According to hybrid DFT (HSE06), ordered Sn0.25Si0.75 [#156] has a theoretical band gap of 0.53 eV. According to hybrid DFT (HSE06), InAu2AsSe4 [#1] has a theoretical band gap of 1.21 eV.